DFT results

Formula & Space group & Case & Functional & Remark & Result & experiment \\
\hline
nickel metasilicate (NiSiO$_3$) & R$\bar{3}$ & (0001) facet & r2SCAN+U & - & surface energy 1.09 J/m² & - \\
D022 TaPd$_3$ & - & - & r2SCAN & - & magnetic moment 0.00 μB per atom & - \\
Pb$_3$Sb$_4$O$_9$(01$\bar{1}$2) surface & R3c & - & r2SCAN & may be polar & surface energy 0.35 J/m² & - \\
LiLuSn & F$\bar{4}$3m & - & r2SCAN & - & density 6.12 g/cm³; energy above competing phases 193 meV/atom; cohesive energy 3.53 eV/atom & - \\
Y2Sc2Te3Se2S2 & P-1 & temperature: 600, bands: hse06, carriers: holes, doping: 19 & AMSET without the carriers' screening of phonons (r2SCAN's bands fitted to HSE06's, with spin-orbit coupling) & - & share of polar phonons in the pure crystal's scattering of holes at 600 K 65 %; rate at which polar phonons scatter holes in the pure crystal at 600 K 81.0 per ps; conductivity with 10¹⁹ holes per cm³ at 600 K by AMSET 180 S/cm; Seebeck coefficient with 10¹⁹ holes per cm³ at 600 K by AMSET 348 μV/K & - \\
ZnBeSe$_2$ & P$\bar{4}$m2 & - & r2SCAN+rVV10 & - & formation energy -0.86 eV per atom & - \\
BaMn$_2$OTe$_2$ & Pmmn & - & HSE06 & - & computed least direct gap 3.07 eV & - \\
RbB$_2$AsO$_6$ & I$\bar{4}$2d & - & HSE06 & - & computed band gap 5.99 eV & - \\
PdBi3 & Pnma & - & anisotropic Eliashberg theory in PBEsol & - & superconducting temperature by anisotropic Eliashberg theory 3.3 K & - \\
BaCa2Bi3 & Cmcm & - & r2SCAN & - & field gradient Vzz at Bi 105.57 10²¹ V/m²; asymmetry η of the gradient at Bi 0.11; frequency of ²⁰⁹Bi's highest NQR line 179.4 MHz & - \\
LiCu$_4$B$_{10}$C$_{10}$N$_{10}$I$_5$ & P1 & - & r2SCAN+rVV10 & - & formation energy -0.77 eV per atom & - \\
AgCd$_3$ & P$\bar{6}$m2 & - & r2SCAN & - & formation energy -0.03 eV per atom & AgCd3 (P63/mmc): formation enthalpy = -20 kJ/mol (298 K) \\
CdZnO$_2$ & Pmn2$_1$ & - & r2SCAN & - & density 6.34 g/cm³; energy above competing phases 59 meV/atom; cohesive energy 3.44 eV/atom & - \\
CsRb$_4$Li$_4$Mg$_6$H$_7$F$_{14}$ & Cmmm & - & r2SCAN+rVV10 & - & formation energy -2.44 eV per atom & - \\
Cd$_4$Sb$_4$AsP$_3$ & C2 & - & r2SCAN & - & volume 29.7 Å³ per atom & - \\
Ca4CrV3O12 & P-1 & - & r2SCAN+U & - & energy above competing phases 21 meV/atom & - \\